Simulation summary

Compound, Space group, Functional, Elastic shear modulus [GPa], Modulus of elasticity in tension [GPa]
Ti3Al2N2, No. 166, r2SCAN+rVV10, 94, 237
Sc4Bi3Sb, No. 221, r2SCAN+rVV10, 38, 97
Co5GaSb2, No. 186, r2SCAN, 55, 145
Na7EuBe8SiO4(AsO4)7, No. 82, r2SCAN, 39, 99
BaLa6ThAs7S, No. 123, r2SCAN+rVV10, 43, 108
RbSnGeSiP3, I4/m, r2SCAN+rVV10, 11, 27
Lu2PtSi3, No. 191, r2SCAN, 72, 182
GeSi6C7, P63, r2SCAN, 195, 453